MgTi2O2 (R-3m) was studied in DFT (r2SCAN), where its average volume per atom equals 11.0 Å^3/atom.